According to r2SCAN+rVV10, cubic Ag₃Ge₂Si₃P₆ (321) [I4̄3m, cubic] (remark: may be polar) has a surface energy of 1.3 J/m².
According to DFT (r2SCAN), AlB2-type HfB₂ (101̄1) has a surface energy of 3.0 J/m².
According to DFT (r2SCAN), orthorhombic BaRu₃O₆ (001) [Cmcm, orthorhombic] has a surface energy of 0.9 J/m².
At the r2SCAN+D4 level, hexagonal TiSe (202̄1) [P6̄m2, hexagonal] shows a surface energy of 1.5 J/m².
At the r2SCAN+rVV10 level, the (101̄) surface of triclinic (ClF₂)(PF₆) [P1̄, triclinic] (remark: may be polar) shows a surface energy of 0.3 J/m².
According to DFT (r2SCAN), the (0001) surface of Li2In3Sn3 [P-3m1] has a surface energy of 0.5 J/m².
At the DFT (r2SCAN) level, trigonal Mn₃CoPd₂ (112̄0) [P3̄m1, trigonal] shows a surface energy of 1.8 J/m².
At the DFT (r2SCAN) level, rhombohedral Ti₄SiC₃ (011̄5) [R3̄m, rhombohedral] shows a surface energy of 2.0 J/m².
According to DFT (r2SCAN), orthorhombic VMn₂Co₃Ge₂P (140) [Amm2, orthorhombic] has a surface energy of 1.6 J/m².
At the DFT (r2SCAN) level, tetragonal Mg₂SnGeSb₄ (110) [I4̄, tetragonal] shows a surface energy of 0.5 J/m².
At the r2SCAN+rVV10 level, cubic SnPo (311) [Fm3̄m, cubic] shows a surface energy of 0.4 J/m².
At the DFT (r2SCAN) level, orthorhombic Nb₂CuZn₃Ga₂ (111) [Fmmm, orthorhombic] shows a surface energy of 1.9 J/m².